Calculated properties

an isolated pair of neutral B and Nb atoms, lowest electronic state found, head-on collision, by centre-of-mass energy; scalar-relativistic ωB97M-V (remark: not checked against measurements); turning-point distance for a collision energy of 1000 eV 0.3775 Å; turning-point distance for a collision energy of 3000 eV 0.2332 Å
pair of neutral Ga and Kr atoms in vacuum, lowest state found, head-on (180° c.m. scattering), c.m. energies; scalar-relativistic CCSD(T) (remark: not checked against measurements); turning-point distance for a collision energy of 1000 eV 0.603 Å; turning-point distance for a collision energy of 3000 eV 0.419 Å
pair of neutral Rh and Cd atoms in vacuum, lowest state found, head-on (180° c.m. scattering), c.m. energies; scalar-relativistic MP2 (remark: not checked against measurements); turning-point distance for a collision energy of 1 eV 2.030 Å; turning-point distance for a collision energy of 3 eV 1.911 Å; turning-point distance for a collision energy of 10 eV 1.709 Å; turning-point distance for a collision energy of 30 eV 1.474 Å; turning-point distance for a collision energy of 100 eV 1.198 Å; turning-point distance for a collision energy of 300 eV 0.942 Å
pair of neutral Ca and Ge atoms in vacuum, lowest state found, head-on (180° c.m. scattering), c.m. energies; scalar-relativistic CCSD(T) (remark: not checked against measurements); turning-point distance for a collision energy of 1 eV 2.155 Å; turning-point distance for a collision energy of 3 eV 1.966 Å; turning-point distance for a collision energy of 10 eV 1.607 Å; turning-point distance for a collision energy of 30 eV 1.314 Å; turning-point distance for a collision energy of 100 eV 1.018 Å; turning-point distance for a collision energy of 300 eV 0.752 Å